First-principles data

Crystal	Symmetry	System	Functional	Remark	Result	experiment
orthorhombic MgZn$_2$Te$_3$	No. 44	-	PET-OMAD-S (machine-learned potential)	-	volume 29.7 Å³ per atom	-
orthorhombic SrPbZr$_2$O$_6$	No. 25	-	DFT-PBEsol	-	volume 14.3 Å³ per atom	-
tetragonal LiAgF$_2$	No. 122	-	SevenNet-0+D3(BJ) (machine-learned potential)	doubtful: it relaxed to a cell whose proportions differ from the given one's by over 8%	volume 13.1 Å³ per atom	-
α-GaN	-	+0.75% biaxial strain in the (0001) plane	Tersoff (force field)	-	lowest optical phonon at the zone centre (negative if imaginary) 152.8 cm⁻¹	-
monoclinic NiCu$_5$	No. 12	-	DFT-PBE	-	density of states within about 0.2 eV of the Fermi level 0.435 states/eV per atom	-
hexagonal SrTiO$_3$	No. 194	-	hybrid DFT (HSE06)	-	calculated smallest direct gap 3.221 eV	SrTiO3 (cubic perovskite): smallest direct gap = 3.75 eV (298 K, Gamma-Gamma)
monoclinic AgHgAsS$_3$	No. 9	+0.5% biaxial strain in the (001) plane	mBJ	-	hole mass (harmonic mean over directions) 1.356 m_e	-
cubic Cu$_2$NiAl	No. 216	at 10 GPa	LDA (VWN)	-	density of states within about 0.2 eV of the Fermi level 0.385 states/eV per atom; mean Fermi velocity 8.389 10⁵ m/s	-
KLaHf2O6	Fm-3m	at 9 GPa	DFT (r2SCAN)	-	lattice constant a 8.095 Å; density 7.899 g/cm³; mean distance to the nearest neighbour 2.192 Å; shortest distance from O to its first shell of neighbours 2.024 Å; longest distance from O to its first shell of neighbours 2.024 Å; change in volume -4.434 %	-
orthorhombic Zr$_2$CoGe$_4$	No. 63	-	DFT-PBE	-	lattice constant a 3.827 Å; lattice constant b 33.04 Å; lattice constant c 3.810 Å	-
IrCo2Ni	P4/mmm	-	PET-OMat-S (machine-learned potential)	not the ground state	formation energy 0.06 eV per atom	-
ZrTaCoSi2	I-4m2	-1% biaxial strain in the (001) plane	DFT-PBEsol	-	density of states within about 0.2 eV of the Fermi level 0.723 states/eV per atom; spin polarisation near the Fermi level 0.30 %; largest spin moment on one atom 1.083 μB	-
HfTa4W2C7	R3m	-1.5% biaxial strain in the (0001) plane	PET-OMat-S (machine-learned potential)	-	volume 11.0 Å³ per atom	-
tetragonal SiPt	No. 119	-	SCAN	-	density of states within about 0.2 eV of the Fermi level 0.416 states/eV per atom; mean Fermi velocity 8.170 10⁵ m/s	-
WMoSeTe3	P3m1	at 2 GPa	HSE06@PBE	-	calculated band gap 0.90 eV	-
NbMoS$_3$Se	-	ultrathin sheet, -0.5% biaxial strain in its plane	SevenNet-l3i5 (machine-learned potential)	-	energy relative to the unstrained cell 0.625 meV/atom; mean in-plane stress, positive in tension -0.630 N/m	-